{"compound": "ferroelectric orthorhombic hafnium(IV) oxide", "system": "Y_Hf-V_O pair, charge 0, spin 1/2, on the O site with 3 Hf at a mean 2.10 Å, about C1 symmetry, nucleus: Hf with 7 O at 2.04 to 2.26 Å, 3.51 Å from the atom with the most spin", "method": "HSE06", "remark": "the electron may be partly the host's own", "net spin on the atom (in its Voronoi cell) [electrons]": 0.005, "net s spin on the atom (in its PAW sphere) [electrons]": 0.001, "net d spin on the atom (in its PAW sphere) [electrons]": 0.004}